First-principles data

| formula | space group | method | elastic shear modulus [GPa] | Young's modulus (Y) [GPa] | Poisson's coefficient ν | ρ [g cm⁻³] | bulk modulus [GPa] | Ranganathan–Ostoja-Starzewski anisotropy index |
|---|---|---|---|---|---|---|---|---|
| CaVSeO6 | P-31c, no. 163 | DFT (r2SCAN) | 54.7 | 143 | 0.30 | 4.15 | 108 | 1.4 |